Simulation summary

scalar-relativistic r2SCAN run on single gas-phase pair of neutral Ga and Ag atoms, lowest-lying electronic state obtained finished: splitting between the two lowest-energy electron configurations found (R = 0.45 Å) = 0.70 eV, splitting between the two lowest-energy electron configurations found (R = 0.6 Å) = 1 eV, splitting between the two lowest-energy electron configurations found (R = 0.9 Å) = 0.84 eV, splitting between the two lowest-energy electron configurations found (R = 1 Å) = 0.83 eV, splitting between the two lowest-energy electron configurations found (R = 1.1 Å) = 0.12 eV, splitting between the two lowest-energy electron configurations found (R = 1.2 Å) = 0.58 eV
scalar-relativistic r2SCAN run on single gas-phase pair of neutral Co and Sr atoms, lowest-lying electronic state obtained finished: splitting between the two lowest-energy electron configurations found (R = 0.35 Å) = 0.19 eV, splitting between the two lowest-energy electron configurations found (R = 0.45 Å) = 0.96 eV, splitting between the two lowest-energy electron configurations found (R = 0.5 Å) = 0.18 eV, splitting between the two lowest-energy electron configurations found (R = 0.6 Å) = 0.04 eV, splitting between the two lowest-energy electron configurations found (R = 1.8 Å) = 0.05 eV, splitting between the two lowest-energy electron configurations found (R = 2 Å) = 0.81 eV
scalar-relativistic r2SCAN run on single gas-phase pair of neutral As and Rh atoms, lowest-lying electronic state obtained finished: splitting between the two lowest-energy electron configurations found (R = 0.3 Å) = 0.69 eV, splitting between the two lowest-energy electron configurations found (R = 0.5 Å) = 0.48 eV, splitting between the two lowest-energy electron configurations found (R = 0.6 Å) = 0.90 eV, splitting between the two lowest-energy electron configurations found (R = 0.7 Å) = 0.90 eV, splitting between the two lowest-energy electron configurations found (R = 0.8 Å) = 0.79 eV, splitting between the two lowest-energy electron configurations found (R = 0.9 Å) = 0.53 eV
scalar-relativistic r2SCAN run on an isolated pair of neutral Co and Mo atoms, lowest electronic state found finished: splitting between the two lowest-energy electron configurations found (R = 1 Å) = 0.31 eV, splitting between the two lowest-energy electron configurations found (R = 1.1 Å) = 0.16 eV, splitting between the two lowest-energy electron configurations found (R = 1.2 Å) = 0.01 eV, splitting between the two lowest-energy electron configurations found (R = 1.3 Å) = 0.10 eV, splitting between the two lowest-energy electron configurations found (R = 1.4 Å) = 0.11 eV, splitting between the two lowest-energy electron configurations found (R = 1.5 Å) = 0.13 eV